DFT results

Calculations on FeSeS in Pca2$_1$ with r²SCAN yield a modulus of rigidity (G) of 123.1 GPa and a Young's modulus of 285 GPa.

Calculations on Ag$_3$W$_3$O$_{10}$ in P2/m with GGA-PBEsol yield a ΔE$_f$ of -1.54 eV atom⁻¹.

With PBE0, we obtain for Be2ThF8 in I-4 a calculated smallest direct gap of 10.27 eV, a D$_{calc}$ of 4.85 g/cm3 and an energy relative to competing phases of 64 meV atom⁻¹.

Calculations on CaSiP$_2$ in Fdd2 with r2SCAN+rVV10 yield a modulus of rigidity (G) of 32 GPa and a Young's modulus of 83 GPa.

With r²SCAN, we obtain for TiNi$_2$Be in Fm$\bar{3}$m a ΔE$_f$ of -0.40 eV atom⁻¹.

Calculations on Pd$_3$Ga in Cmcm with GGA-PBE yield a ΔE$_f$ of -0.48 eV atom⁻¹.

Calculations on Rb$_2$ScF$_5$ in P4/mmm with r2SCAN+rVV10 yield a mean atomic volume of 19.6 Å³/atom.

With GGA-PBE, we obtain for Hf3W2Co3B in P63/mcm a ΔE$_f$ of -0.24 eV atom⁻¹.

With r²SCAN, we obtain for LiMg4Ni3O8 in P4/mmm a ΔE$_f$ of -2.15 eV atom⁻¹.

With HSE, we obtain for NaBi(BO3)2 in Pa-3 a calculated smallest direct gap of 3.47 eV.

With r2SCAN+U, we obtain for CsMnSbO$_4$ in P4/nmm a ΔE$_f$ of -1.79 eV atom⁻¹.

With r2SCAN+rVV10, we obtain for Rb$_2$Fe$_3$Te$_4$ in P2 a calculated smallest direct gap of 0.83 eV.